[DFT (PBE)] Li-Pt compound LiPt, (11-20) slab, ~8 Å thick, outermost Li replaced by In: near-Fermi-level density of states (DOS, window half-width ≈ 0.2 eV) = 0.485 states/eV per atom
[DFT (PBEsol)] (110)-oriented CsCl-type HfRu surface, film thickness 11.3 Å: near-Fermi-level density of states (DOS, window half-width ≈ 0.2 eV) = 0.601 states/eV per atom
[DFT (PBE)] (010)-oriented silver(II,III) oxide surface in P2₁/c, no. 14, film thickness 4.6 Å: near-Fermi-level density of states (DOS, window half-width ≈ 0.2 eV) = 0.999 states/eV per atom
[DFT (PBEsol)] W6C5 in C2/m, (010) surface, 4.6 Å film: near-Fermi-level density of states (DOS, window half-width ≈ 0.2 eV) = 0.677 states/eV per atom